ThCr2Si2-type SmIr2Si2 | r2SCAN | ΔE_f -1.17 eV/atom
Y3Ni2In [Amm2] | r2SCAN | ΔE_f -0.45 eV/atom
CeHfN2 [R-3m] | HSE06 | ΔE_f -1.73 eV/atom
K3WP3 [Cmc2_1] | r²SCAN+rVV10 | ΔE_f -0.44 eV/atom
Nb4Hg2C3 [P-3m1] | r²SCAN+rVV10 | ΔE_f -0.51 eV/atom
YUAsTe2 [Cmcm] | r2SCAN | ΔE_f -1.27 eV/atom
Ba2TeI2 [P-3m1] | r²SCAN+rVV10 | ΔE_f -2.04 eV/atom
ThAu2Sn [Fm-3m] | PBE | ΔE_f -0.65 eV/atom